Calculated properties

PBEsol run on IrCa2O4 (I4/mmm) (remark: without LO-TO splitting) finished: top zone-centre optical mode = 776 1/cm
PBEsol run on Mo2V3Zr2 (R-3m) finished: stiffness matrix element C33 = 226.1 GPa, stiffness matrix element C44 = 37.11 GPa, ν (Hill average) = 0.407, polycrystalline longitudinal elastic wave velocity vl = 5.235 km/s, polycrystalline transverse sound velocity = 2.072 km/s, elastic-constant Debye temperature TD = 278.4 K
r²SCAN run on RhLa2CaO6 (R-3), biaxially strained by -0.75% in the (0001) plane finished: out-of-plane strain ε⊥ for the (0001) orientation = 0.659 %
HSE06 run on Al5Sr4Si (Amm2) finished: calculated energy gap = 0.00 eV
PET-OMat-S (machine-learned potential) run on Mn2FeNi2CoAl2 (P-4m2) finished: Voigt–Reuss–Hill shear modulus = 85.07 GPa, E_Hill = 220.0 GPa, stiffness matrix element C11 = 326.5 GPa, stiffness matrix element C12 = 56.60 GPa, stiffness matrix element C13 = 148.6 GPa, stiffness matrix element C33 = 233.5 GPa
evGW0@PBEsol run on epsilon-Bi2O3 (Pccn) finished: onset of the high-absorption region (α ≥ 10/μm) = 4.060 eV, reflectance at 589 nm = 16.03 %, RI at 589 nm = 2.335, optical constant k at λ = 589 nm = 0.000, RI at 193 nm = 2.405, optical constant k at λ = 193 nm = 1.591; vs measured: Bi2O3 (α (bismite), P21/c): refractive index = 2.42 (at 589 nm)
PBEsol run on ordered Mg0.25Hg0.25Zn0.5S (I-42m) finished: directionally averaged hole effective mass (harmonic mean) = 0.390 m0
r²SCAN run on CrNb2CN2 (P-3m1) finished: mean atomic volume = 10.4 Å3/atom